{"formula": "ordered Al0.25Ga0.75As0.75Sb0.25", "sg": "Pmm2", "xc": "r2SCAN", "remark": "doubtful", "electron effective mass m* [mₑ]": 0.15}
{"formula": "hcp rhenium", "sg": "P6_3/mmc", "case": "neutral interstitial hydrogen, simulation box of 48 atoms", "xc": "rev-vdW-DF2", "electronic density of states near the Fermi level (within about 0.4 eV) [states/eV per atom]": 0.778}